Calculated properties

G0W0@ωB97X-D3(BJ)//ωB97X-D3(BJ) predicts that gaseous Pt(C2Me2)(CO)2 (name: (2-butyne)dicarbonylplatinum) (remark: not checked against measurements) has an E_B of occupied level 19 (numbered from the HOMO, degenerate levels grouped) of 35.0 eV. G0W0@ωB97X-D3(BJ)//ωB97X-D3(BJ) predicts that gaseous Hf(NMe2)3(OAc) (name: (acetato)tris(dimethylamido)hafnium) (remark: not checked against measurements) has an E_B of occupied level 19 (numbered from the HOMO, degenerate levels grouped) of 18.5 eV, an E_B of occupied level 20 (numbered from the HOMO, degenerate levels grouped) of 19.6 eV, an E_B of occupied level 21 (numbered from the HOMO, degenerate levels grouped) of 22.5 eV, an E_B of occupied level 22 (numbered from the HOMO, degenerate levels grouped) of 24.3 eV, an E_B of occupied level 23 (numbered from the HOMO, degenerate levels grouped) of 26.8 eV and an E_B of occupied level 24 (numbered from the HOMO, degenerate levels grouped) of 30.2 eV. G0W0@ωB97X-D3(BJ)//ωB97X-D3(BJ) gives gaseous Rh(MeCp)(CO) (name: carbonyl(methylcyclopentadienyl)rhodium) (remark: not checked against measurements; a ground state's spin is unsure) an E_B of occupied level 19 (numbered from the HOMO, degenerate levels grouped) of 22.8 eV, an E_B of occupied level 20 (numbered from the HOMO, degenerate levels grouped) of 24.1 eV, an E_B of occupied level 21 (numbered from the HOMO, degenerate levels grouped) of 27.1 eV and an E_B of occupied level 22 (numbered from the HOMO, degenerate levels grouped) of 33.7 eV. G0W0@ωB97X-D3(BJ)//ωB97X-D3(BJ) gives gaseous Ru(CO)4(thf) (name: tetracarbonyl(tetrahydrofuran)ruthenium) (remark: not checked against measurements) an E_B of occupied level 19 (numbered from the HOMO, degenerate levels grouped) of 24.8 eV, an E_B of occupied level 20 (numbered from the HOMO, degenerate levels grouped) of 25.9 eV, an E_B of occupied level 21 (numbered from the HOMO, degenerate levels grouped) of 32.9 eV and an E_B of occupied level 22 (numbered from the HOMO, degenerate levels grouped) of 34.1 eV.